Computed values

Ga8Al2AsPSb8 [Cm] by WC (remark: doubtful: it includes the strain energy of another functional's geometry) → ΔE_mix vs. R3m Ga4AlAsSb4 and R3m Ga4AlPSb4 -0.443 meV atom⁻¹